We ran r²SCAN on the recoil ejection of SiCl from the surface of H-terminated Si(111) (one H per surface Si) after addition of 0.9 HCl per nm² (whole SiCl group kicked along the outward surface normal, 3 Si–Si bonds to the surface, group's Si atom 2.24 Å below the topmost atom, 1.15 nm² cell, 0 K) (remark: Bader's method divides the host's own bonds unreliably) and found that its pre-kick Bader charge of the kicked Si is 0.60 e and its mean Bader charge on the bonded Si neighbors before the kick is 0.00 e.